DFT results

When Cd2Cs2MgTe4 (C2/m) is calculated with r²SCAN+rVV10, the mean Bader atomic volume of cesium is 39.1 Å3, the mean Bader atomic volume of magnesium is 7.8 Å3, the mean Bader atomic volume of cadmium is 22.3 Å3 and the mean Bader atomic volume of tellurium is 48.2 Å3. When K2ZnGeBr6 (R3) is calculated with r²SCAN+rVV10, the ΔHf is -1.23 eV/atom. When P2S8Ti3 (P-3m1) is calculated with r²SCAN+rVV10, the density of states at the Fermi level is 0.30 per eV per atom. When Ag5Al4Ga2 (C2/m) is calculated with r2SCAN meta-GGA, the imaginary dielectric function ε2 (interband only) at 3 eV is 10 and the imaginary dielectric function ε2 (interband only) at 5 eV is 3.1. We ran r²SCAN+rVV10 on C19H24Cl2N2O9 (P1) and found that its stiffness matrix element C44 is 9.0 GPa, its stiffness matrix element C55 is 7.5 GPa, its stiffness matrix element C66 is 8.2 GPa, its stiffness matrix element C14 is 1.0 GPa, its stiffness matrix element C15 is 2.6 GPa and its stiffness matrix element C16 is 3.4 GPa. We ran r2SCAN meta-GGA on Ac3Mn2PuN6 (C2/m) and found that its absolute value of the spin moment μS at the Mn site (SOC included) is 1.99 Bohr magnetons and its absolute value of the spin moment μS at the Pu site (SOC included) is 3.42 Bohr magnetons. When CrMnTe3 (R-3) is calculated with r²SCAN+rVV10, the V/N is 25.8 Å³/atom. We ran r2SCAN meta-GGA on BiNa3O8V2 (P21/c) and found that its formation energy relative to the convex hull is 0.0 meV per atom, its cohesive energy of the solid is 4.96 eV/atom, its crystallographic density Dx is 4.30 g/cm^3 and its formation enthalpy with spin-orbit coupling is -2.233 eV/atom. We ran r2SCAN meta-GGA on PPd6Zn2 (P-62m) and found that its ωp is 4.34 eV, its root mean square (RMS) electron velocity on the Fermi surface is 4.96 ×10⁵ m/s, its ρ0 × λ is 14.2 ×10⁻¹⁶ Ω m², its lowest Drude plasma frequency is 4.05 eV, its largest principal plasma frequency is 4.87 eV and its product of resistivity and electron mean free path along the most favourable axis is 11.3 ×10⁻¹⁶ Ω m². When Sr2YCu2NiO7 (Ima2) is calculated with r2SCAN meta-GGA, the mean combined spin moment of each Cu atom and the polarization it induces is 0.67 Bohr magnetons and the mean combined spin moment of each Ni atom and the polarization it induces is 2.7 Bohr magnetons. When Y3PSe2 (Immm) is calculated with r2SCAN meta-GGA, the V/N is 23.6 Å³/atom. We ran r2SCAN meta-GGA on Ba2GePd6Sb (C2/m) and found that its average interband dielectric loss factor ε″ over the 800–2500 nm band is 22.